Calculations on NbSi15N16O8 (P1, no. 1) with PBEsol+SOC yield a highest spin magnetic moment among all atomic sites of 0.695 μ_B and a maximum absolute site-resolved orbital moment m_orb of 0.027 μ_B.